According to DD-PBE0 on HSE06 geometries, a Sc–vacancy defect pair (Sc(Hf)–Va(O)) in polar orthorhombic HfO2 (Pca21) (charge +2, spin 1/2, on the O site with 3 Hf at a mean 2.10 Å, about C1 symmetry, nucleus: Hf with 7 O at 2.09 to 2.20 Å, 2.15 Å from the atom with the most spin) (remark: the electron may be partly the host's own; the isotropic part lacks core polarization) has an A_iso(¹⁷⁷Hf) of -19.1 MHz and a ¹⁷⁷Hf dipolar HFC A_dip (A∥ = A_iso + 2A_dip) of -0.76 MHz.